Simulation summary

Formula; Case; Theory; Remark; Result
bare α-Al2O3(0001); ordered monolayer of the thiol C12H23F3S (R-SH → RS* + H*, R = 12,12,12-trifluorododecyl, H* on a surface anion); rev-vdW-DF2; "this kind of calculation missed its lab check; at one density or more, includes a rearrangement of the surface; at one density or more, a surface atom has sunk, which raises the work function, and another form may be as low"; molecular areal density of lowest energy per molecule (candidates 2.56, 3.41 and 3.83) 3.41 molecules/nm²
bare monoclinic WO3(001); ordered monolayer of the phosphonic acid C18H39O3P (R-PO(OH)2 → RPO3H* + H*, R = octadecyl, H* on a surface anion); optB88-vdW on rev-vdW-DF2 geometries; "this kind of calculation missed its lab check; at one density or more, protons moved, so the layer isn't quite the equation's product"; grafting density that minimizes the energy per molecule (candidates 1.84 and 3.69) 3.69 molecules/nm²
bare Mo(110) substrate; ordered monolayer of the sulfonic acid C8H18O3S (R-SO3H → RSO3* + ½ H2, R = octyl); BEEF-vdW on rev-vdW-DF2 geometries; this kind of calculation missed its lab check; molecular areal density of lowest energy per molecule (candidates 3.58, 4.09 and 4.77) 4.09 molecules/nm²
bare Ru(0001) substrate; ordered monolayer of the phosphonic acid C8H19O3P (R-PO(OH)2 → RPO3* + H2, R = octyl); r2SCAN+rVV10 on rev-vdW-DF2 geometries; this kind of calculation missed its lab check; molecular areal density of lowest energy per molecule (candidates 3.17, 3.97 and 4.54) 3.97 molecules/nm²
pristine (101) face of TiO₂ in the anatase structure; ordered monolayer of the thiol C11H24S (R-SH → RS* + H*, R = undecyl, H* on a surface anion); optB88-vdW on rev-vdW-DF2 geometries; "this kind of calculation missed its lab check; at one density or more, protons moved, so the layer isn't quite the equation's product"; molecular areal density of lowest energy per molecule (candidates 2.58, 3.45 and 5.17) 2.58 molecules/nm²
bare W(110) substrate; ordered monolayer of the alkyne C12H5F17 (R-C≡CH → RCC* + ½ H2, R = 1H,1H,2H,2H-perfluorodecyl); rev-vdW-DF2; this kind of calculation missed its lab check; molecular areal density of lowest energy per molecule (candidates 2.36, 2.83 and 3.54) 3.54 molecules/nm²
bare Cu(111); ordered monolayer of the carboxylic acid C13H10O2 (R-COOH → RCOO* + ½ H2, R = biphenyl-4-yl); rev-vdW-DF2; this kind of calculation missed its lab check; molecular areal density of lowest energy per molecule (candidates 3.64, 4.55 and 5.21) 4.55 molecules/nm²
bare Co(0001) substrate; ordered monolayer of the alcohol C4H10O (R-OH → RO* + ½ H2, R = butyl); optB88-vdW on rev-vdW-DF2 geometries; this kind of calculation missed its lab check; molecular areal density of lowest energy per molecule (candidates 3.81, 4.76 and 5.44) 3.81 molecules/nm²